Computed values

| Compound | Space group | Theory | Result |
|---|---|---|---|
| B2 TiRu | Pm3̄m, cubic | r2SCAN | mass density 8.58 g/cm^3; signed distance to the hull of all other phases (positive above) -266 meV per atom; cohesive energy per atom 6.33 eV atom⁻¹; density of states at the Fermi level 0.23 per eV per atom |
| Ho₃Tm₂S₆ | C2/m, monoclinic | Meep, on r2SCAN | wire-grid polarisation extinction ratio for 365 nm light 3.5 dB; 365 nm transmittance as a wire-grid polarizer 87 % |
| AgZn₂InTe₄ | I4̄2m, tetragonal | HSE06 | computed bandgap 1.5 eV |
| LiNd₂S₃ | Immm, orthorhombic | r2SCAN | transparency bandwidth above the lowest plasmon energy 1.56 eV; width of the photon-energy range with indefinite permittivity 0.44 eV; chroma 11; lightness L* 37; a* value 2; color coordinate b* -11 |